First-principles data

Within PBEsol, Cr4AuGaC2 (No. 187) is found to have a K_0 of 212 GPa.